BeMg2CdTe4 (Cm); r2SCAN; total (electronic + ionic) dielectric constant: 8.6
KSnF3 (P21/m); PBEsol; total (electronic + ionic) dielectric constant: 10.3